First-principles data

compound	system	method	remark	calculated mean energy of the third-lowest majority-spin Mn d level in the gap (above the valence band edge) [eV]	calculated bottom of the third-lowest majority-spin Mn d level in the gap (above the valence band edge) [eV]	calculated top of the third-lowest majority-spin Mn d level in the gap (above the valence band edge) [eV]	filling of the third-lowest majority-spin Mn d level in the gap [%]	share on Mn of the third-lowest majority-spin Mn d level in the gap [%]
Mn-doped 4H-SiC (P6₃mc, 3.0×10²¹ cm⁻³, 6.25% of Si sites substituted)	periodic neutral impurity centers of 3m symmetry, pseudo-cubic site with a first shell of 4 C, pristine r2SCAN lattice vectors, non-SOC calculation	HSE06 on r²SCAN geometries	not checked against measurements; another form is close in energy, and other methods may prefer it	2.40	2.36	2.54	0.0	39